Calculated properties

YRhAl4Ge2 [R-3m] was studied in PBEsol, where its incompressibility equals 94 GPa. Within MACE-MPA-0 (machine-learned potential), NaBTiO4 [I-4] is found to have an incompressibility of 55 GPa. CaMg<sub>5</sub>P<sub>4</sub> [P-3m1, #164] was studied in PET-MAD-S 1.6+D3(BJ) (machine-learned potential), where its incompressibility equals 64 GPa. Cu<sub>2</sub>Fe<sub>2</sub>Co<sub>2</sub>SnGe<sub>3</sub> [Pmm2, #25] was studied in r2SCAN (remark: doubtful), where its incompressibility equals 143 GPa. Within r2SCAN, SnSO<sub>5</sub> [C2/c, #15] is found to have an incompressibility of 67 GPa. Within MACE-MPA-0 (machine-learned potential), WRu<sub>3</sub> [I4/mmm, #139] is found to have an incompressibility of 314 GPa. TaNb2O6 [P42/mnm] was studied in SevenNet-0 (machine-learned potential), where its incompressibility equals 205 GPa. TaTiCo<sub>4</sub>Al<sub>10</sub> [C2/m, #12] was studied in SevenNet-0 (machine-learned potential), where its incompressibility equals 162 GPa. Within PET-OMAD-S (machine-learned potential), Ir<sub>4</sub>Bi<sub>4</sub>Te<sub>3</sub>S [R3, #146] is found to have an incompressibility of 121 GPa. Ta<sub>5</sub>Mo<sub>2</sub> [I4/mmm, #139] was studied in PBEsol, where its incompressibility equals 226 GPa. Within PBEsol, Ti<sub>3</sub>Pd<sub>3</sub>Ge<sub>2</sub>Si [P-62m, #189] is found to have an incompressibility of 173 GPa. Within PET-MAD-S 1.6 (machine-learned potential), BaSr<sub>3</sub>Si<sub>8</sub> [P-3m1, #164] is found to have an incompressibility of 53 GPa.